Simulation summary

MgSnN2 (space group I-42d), (110) surface, 3.4 Å film / r²SCAN / surface energy 1.59 J/m^2
V3Cr2Al2 (space group R-3m), neutral Al antisite on the vanadium site (next to 6 Al, 4 Cr and 4 V), 28 atoms per supercell, pure elements as reference / r²SCAN (remark: doubtful: it includes the strain energy of another functional's geometry) / ΔEf -0.07 eV
YScCu2Te4 (space group P2/m) / r²SCAN / a 6.878 angstrom / unit-cell parameter b 4.271 angstrom / unit-cell parameter c 7.453 angstrom
In8Te2Se3S3, neutral Te vacancy (site 2 of 2) in a sheet, 32-site supercell / HSE06 (remark: doubtful) / IP 5.78 eV
SrY2Ag2Al7 (space group C2/m), neutral Sr interstitial, 36-atom cell / PBEsol / density of states N(E) averaged over approximately EF ± 0.4 eV 0.366 states/eV per atom
Ga2AlP3 (space group C2), (100) surface plane, 17.3 Å thick / r²SCAN / IP 5.67 eV
alpha-OsP4, (010) surface plane, 14.0 Å thick / MACE-MPA-0 (machine-learned potential) / surface energy 1.40 J/m^2
TaNi (space group P63/mmc), Pd atom occupying a Ni lattice site, 1 out of 18 / r2SCAN+rVV10 / density of states N(E) averaged over approximately EF ± 0.4 eV 1.022 states/eV per atom
TiNbWRu (space group Pmmm), neutral W vacancy, 32-site supercell / PBEsol / density of states N(E) averaged over approximately EF ± 0.4 eV 0.668 states/eV per atom
CsAuF6 (space group R-3m), (11-20) surface plane, 4.0 Å thick / PBEsol / theoretical Eg (direct) 2.413 eV
PdAuAg, (100) slab, with a thickness of about 9 Å, orientation given in the ordered crystal's own axes / PBEsol / density of states N(E) averaged over approximately EF ± 0.2 eV 0.369 states/eV per atom
MoPtNi2 (space group I-4m2), (100) surface plane, 7.3 Å thick / HSE06 / theoretical band-gap energy 0.00 eV
K2Cu2SiC3 (space group I4mm) / r²SCAN / ΔEf 0.42 eV atom⁻¹
ZnHgIn8Sb8Se2 (space group Cm) / PBEsol / Hg–neighbour distance averaged over the 4 closest atoms 2.827 angstrom / Zn–neighbour distance averaged over the 4 closest atoms 2.622 angstrom
TiV3 (space group Cmcm), (001) surface, 10.5 Å film / vdW-DF-C09 / WF 4.08 eV
stannite Cu2ZnSiTe4 (space group I-42m), Na atom occupying a Cu lattice site, 1 out of 10 / r²SCAN / a 5.997 angstrom / unit-cell parameter c 12.07 angstrom / ⟨dNN⟩ (dopant site, 4-fold coordination) 2.859 angstrom / relative change in mean atomic volume 2.117 %
Y2Mo2Ge2C (space group C2/m), (100) surface plane, 9.2 Å thick / PBEsol / density of states N(E) averaged over approximately EF ± 0.2 eV 0.559 states/eV per atom
Na3Ba3SbBi2 (space group P-62m) / PBEsol / K0 27 GPa
Y2Au2Pb (space group P42/mnm) / PET-OMat-S (machine-learned potential) / V/N 24.4 A^3/atom
Pd2Ni (space group C2/m), (100) surface plane, 9.8 Å thick / PBEsol / net spin moment 0.50 μB/atom
Pb2CdSeTe2 (space group P3m1) / MS1 / hole conductivity effective mass (directional harmonic mean) 0.573 m₀
Y3GeTe2 (space group C2/m) / r²SCAN / shortest nearest-neighbor distance 2.884 angstrom
Ta4WCr (space group P4/mmm), neutral Cr vacancy, 24-atom cell, from the pure elements / PET-OMat-S (machine-learned potential) / ΔEf 2.19 eV
Ba2N (space group R-3m), (10-11) surface plane, 6.7 Å thick / LDA (remark: doubtful: it includes the strain energy of another functional's geometry) / surface energy 0.32 J/m^2